* hexagonal Zr4C2AsS (P-6m2): r²SCAN shear modulus 113 GPa, Young's modulus 278 GPa, negative ratio of transverse to axial strain 0.23, mass per unit volume 6.44 g/cm³, bulk modulus under hydrostatic loading 171 GPa, universal anisotropy index (5G_V/G_R + K_V/K_R − 6) 0.17
* Sr3YFe2O9 (P-3m1): r2SCAN+U shear modulus 70.3 GPa, Young's modulus 179 GPa, negative ratio of transverse to axial strain 0.28, mass per unit volume 5.33 g/cm³, bulk modulus under hydrostatic loading 132 GPa, universal anisotropy index (5G_V/G_R + K_V/K_R − 6) 0.15
* AgNi6S8 (R-3): r²SCAN shear modulus 20.9 GPa, Young's modulus 56.0 GPa, negative ratio of transverse to axial strain 0.34, mass per unit volume 4.89 g/cm³, bulk modulus under hydrostatic loading 55.2 GPa, universal anisotropy index (5G_V/G_R + K_V/K_R − 6) 2.9
* orthorhombic CdC2H3PO3·H2O (Pmn21): r2SCAN+rVV10 shear modulus 12.4 GPa, Young's modulus 30.9 GPa, negative ratio of transverse to axial strain 0.25, mass per unit volume 3.03 g/cm³, bulk modulus under hydrostatic loading 17.6 GPa, universal anisotropy index (5G_V/G_R + K_V/K_R − 6) 2.1